{"formula": "silanol-terminated alpha-quartz SiO₂(0001) (9.7 OH nm⁻², all geminal)", "case": "ordered monolayer of the silanetriol C6H7F9O3Si (O-H* + R-Si(OH)3 → O-Si(OH)2R* + H2O, R = 1H,1H,2H,2H-perfluorohexyl), 2.44 molecules per nm², 1 per cell", "xc": "optB88-vdW on rev-vdW-DF2 geometries", "remark": "this kind of calculation missed its lab check; such changes were mostly too negative; the silanes aren't cross-linked", "change in work function on coating (the step in the vacuum level, with no band bending) [eV]": 1.00}